DFT results

r²SCAN+rVV10 gives Mg and Ta co-doped wurtzite AlN (25% and 12.5% of cation sites, respectively) (zero stress, one Al₃₀Mg₁₂Ta₆N₄₈ special quasirandom structure (SQS)) a density of 4.369 g/cm³, an effective polar phonon frequency (perpendicular to c) of 611 cm-1 and an effective polar phonon frequency (along c) of 537 cm-1. ωB97M-V/SMD//B3LYP-D4 predicts that the rupture of the Si–N linkage upon HF₂⁻ attack on Si(OH)₃–NHSiH₃ (a molecular model of silicon nitride) in aqueous media (3 extra explicit H2O, [etchant] = 1 M, associative pathway) (remark: this method missed its lab check; ωB97M-V's Si-N barriers are far below those from measured etch rates) has a gas-phase electronic part of the Gibbs energy barrier at 25 °C of -72.7 kJ/mol, a continuum solvation part of the Gibbs energy barrier at 25 °C of 50.6 kJ/mol, a zero-point part of the Gibbs energy barrier at 25 °C of 16.9 kJ/mol, a thermal enthalpy part of the Gibbs energy barrier at 25 °C of -6.8 kJ/mol and an entropic (-TΔS) part of the Gibbs energy barrier at 25 °C of 68.6 kJ/mol.